Computed values

When ordered In₀.₅Ga₀.₅Se (R3m) is calculated with revTPSS, the computed E_g (direct) is 0.447 eV.

We ran MACE-MPA-0 (machine-learned potential) on BaSrTiNbO₆ (F4̄3m) and found that its shear sound speed (polycrystalline) is 3.940 km/s and its θ_D from elastic constants is 549.8 K.